Simulation summary

Crystal & Space group & Case & Functional & Result \\
\hline
Na$_{2}$CdSnS$_{4}$(1 0 0) surface & I-4, No. 82 & film 12.9 angstroms in thickness & DFT (PBEsol) & mean nearest-neighbour (NN) spacing 2.492 angstrom; extent of the slab's atomic coordinates along the surface normal 12.49 angstrom; minimum interatomic distance 2.341 angstrom \\
CuInS2 & R3m & (11-20) surface, 5.8 Å film & r2SCAN meta-GGA & mean nearest-neighbour (NN) spacing 2.298 angstrom; extent of the slab's atomic coordinates along the surface normal 4.232 angstrom; minimum interatomic distance 2.204 angstrom \\
TaPt$_{2}$SSe$_{5}$ & Cm, No. 8 & two-dimensional crystal, 2-layer & r²SCAN+D3(BJ) & mean nearest-neighbour (NN) spacing 2.466 angstrom; distance between the outermost atomic planes 9.446 angstrom; mean interlayer spacing ⟨d⟩ 5.948 angstrom \\
Pb$_{2}$CdSe$_{2}$Te(10-10) surface & P-3m1, No. 164 & film 11.1 angstroms in thickness & HSE06 hybrid DFT & mean nearest-neighbour (NN) spacing 2.850 angstrom; extent of the slab's atomic coordinates along the surface normal 9.638 angstrom; minimum interatomic distance 2.662 angstrom \\